Computed values

r²SCAN predicts that Ga2CuPdTi2 (space group P-6m2) (remark: metallic, and in good metals electrons carry most of the heat) has a Wiedemann–Franz estimate of the electron thermal conductivity in PBEsol at 300 K of 19 W/(m·K), a Pugh's ductility index (B/G) of 2.01, a P-wave velocity VP of 5.61 km s⁻¹, a transverse elastic wave velocity vt of 3.07 km s⁻¹, an average acoustic velocity of 3.42 km s⁻¹, a T_Debye of 414 K and an amorphous limit of the lattice thermal conductivity of 1.1 W/(m·K).